With rev-vdW-DF2, we obtain for the fragmentation of adsorbed Si3H8 into adsorbed SiH3SiH2SiH2 and one hydrogen adatom on the Si-terminated (111) face of C54 TiSi2 precovered with bromine at an areal density of 8.8 atoms/nm² (1.36 nm² surface supercell) (remark: this method missed its lab check on clean surfaces' barriers; the surface itself rearranges; the layer rearranges into a lower form than its reference; it may split as it lands; the layer has a lower arrangement that the search missed; counts from the reactant's rearranged layer; the top may be too high, as its layer is in a higher form than the reactant's; the search may have missed a lower arrangement of the layer; may include a further rebuilding of the surface; the layer is metastable) an activation barrier from the adsorbed reactant of 2.16 eV.
With LAK on r2SCAN geometries, we obtain for an In atom (neighbours O at 2.09, 2.09, 2.11, 2.20 and 2.26 Å; nearest metal Zn at 3.21 Å; 4.7 Å from the defect) at an O vacancy holding one H (charge 0; as H on metal; the missing O was bonded to 3 In; nearest metals In at 2.0 Å, In at 2.3 Å, Zn at 2.8 Å, In at 2.8 Å and Zn at 3.2 Å) in amorphous In-Zn oxide (In:Zn = 1:1) (remark: a learned potential made the glass; it may ionize in a larger cell; this form is never the stable one in HSE06) a net s spin on the atom (in its PAW sphere) of 0.002 electrons, a net p spin on the atom (in its PAW sphere) of 0.001 electrons and a net d spin on the atom (in its PAW sphere) of 0.001 electrons.
Calculations on wurtzite CdS (P63mc) with Al on 1.39% of the Cd sites (2.8×10²⁰ cm⁻³) (periodic array of neutral dopants, at the undoped r2SCAN+rVV10 lattice) with r²SCAN (remark: not checked against measurements) yield a mean linear lattice strain if the cell were freed of -0.037 %, a lattice strain along c if the cell were freed of 0.038 %, a lattice strain perpendicular to c if the cell were freed of -0.074 %, a linear lattice strain per dopant density of -1.33 Å³ and a theoretical change in the band gap from the dopants' lattice strain alone of 0.001 eV.
With r²SCAN, we obtain for R3m-structured InGaZnO4 with 7.7×10²⁰ Pb atoms per cubic centimeter in place of 6.25% of its Zn atoms (Ga and Zn each in their own layers, supercell of neutral dopants, lattice constants from undoped r2SCAN, m dopant site) (remark: not checked against measurements) a mean nearest-neighbor distance of Pb of 2.295 Å, a shortest nearest-neighbor distance of Pb of 2.268 Å, a longest nearest-neighbor distance of Pb of 2.305 Å, a displacement of Pb from the lattice site of 0.07 Å, a mean nearest-neighbor distance of the replaced atom in the undoped host of 1.987 Å and a mean linear lattice strain if the cell were freed of 0.385 %.